Crystal	Space group	Theory	Average nearest-neighbor distance around Ru (CN = 12) [angstrom]
Ti3CoRu2Si3	Amm2	r2SCAN meta-GGA	2.696